Calculated properties

With DFT (PBEsol), we obtain for triclinic double perovskite strontium magnesium molybdate a formation energy per atom of -2.72 eV per atom.

Calculations on In₂VF₆ (indium vanadium fluoride) [C2/m, monoclinic] with DFT (PBEsol) yield a formation energy per atom of -2.30 eV per atom.

With DFT (PBEsol), we obtain for La₂Ag₃AlSn₄ intermetallic [P4̄m2, tetragonal] a formation energy per atom of -0.45 eV per atom.

With hybrid DFT (HSE06), we obtain for Zr8Ir5RhFe2 [Cm] (remark: doubtful: it includes the strain energy of another functional's geometry) a formation energy per atom of -0.61 eV per atom.

With DFT (PBEsol), we obtain for C8H8O2Te2 [P-1] (remark: doubtful: it includes the strain energy of another functional's geometry) a formation energy per atom of -0.06 eV per atom.

With vdW-DF3-opt2, we obtain for AgBiTe₂ (silver bismuth telluride) [P4/mmm, tetragonal] (remark: doubtful: it includes the strain energy of another functional's geometry) a formation energy per atom of -0.03 eV per atom.

Calculations on LiMnAs (lithium manganese arsenide) [P4/nmm, tetragonal] with revTPSS (remark: not the ground state) yield a formation energy per atom of -0.35 eV per atom.

Calculations on Au₂GeS₃ [Imm2, orthorhombic] with DFT (PBEsol) yield a formation energy per atom of -0.06 eV per atom.

With DFT (PBEsol), we obtain for AlTiTaO6 [P42nm] a formation energy per atom of -3.03 eV per atom.

Calculations on Cu₂GaMnSe₄ (copper gallium manganese selenide) [I4̄2m, tetragonal] with MACE-MPA-0 (machine-learned potential) yield a formation energy per atom of -0.42 eV per atom.

Calculations on In₆P₃AsSb₂ [P3m1, trigonal] with DFT (PBEsol) yield a formation energy per atom of -0.11 eV per atom.

With DFT (PBEsol), we obtain for Sr2PtO2F2 [I4/mmm] a formation energy per atom of -2.59 eV per atom.

Calculations on Sc3Sb2Se [Immm] with r2SCAN+SOC yield a formation energy per atom of -1.37 eV per atom.

Calculations on Ru₂PtAgAl₆ intermetallic [Amm2, orthorhombic] with AM05 (remark: doubtful: it includes the strain energy of another functional's geometry) yield a formation energy per atom of -0.57 eV per atom.

With revTPSS, we obtain for SeOH₂ [Pca2₁, orthorhombic] (remark: doubtful: it includes the strain energy of another functional's geometry) a formation energy per atom of -0.28 eV per atom.

Calculations on Fe₄IrRhSi₂ (iron iridium rhodium silicide) [P4̄m2, tetragonal] with DFT (PBEsol) yield a formation energy per atom of -0.39 eV per atom.